{"formula": "chalcopyrite silver gallium sulfide", "case": "Na atom occupying a Ga lattice site, 1 of 10 replaced", "xc": "r2SCAN", "substitution energy [eV]": 2.03}